First-principles data

Si in Ge(001) at +1.5% strain under I at Δμ = −0.4 eV | r²SCAN | surface energy γ: 0.687 J/m^2 | mean surface stress τ: -0.369 N/m | separation from the nearest phase boundary: 0.32 eV | E_segr: -0.103 eV
Al36Ga10B2N48 containing germanium as an impurity | HSE (32% exact exchange) | energy of formation from the unstrained binaries: 77 meV per cation
triclinic SnRb2TeO6 (P-1, triclinic) | r²SCAN | net magnetization: 0.00 μB/atom
tetragonal ZrSbH(001) slab (P4/nmm, tetragonal) | r²SCAN+rVV10 | work function: 4.60 eV
KAuSn3 (I4mm) | GGA-PBE | net magnetization: 0.00 μB/atom
rhombohedral CuBi2TlS4 (R3m, rhombohedral) | r²SCAN | formation energy from the elements: -0.40 eV atom⁻¹
WS2:Ta (N_Ta = 10^20.7 cm⁻³, T_growth = 1100 °C, anion share = 0.8) | r²SCAN | log10 of the hole concentration in cm⁻³: 20.70 | μ − μ_sat: -0.0937 eV
BN: monolayer hexagonal BN with 1 B, 1 F and 1 O added, and 2 N removed, structure dccd64 | PBEsol | E − E_start: 0.01 eV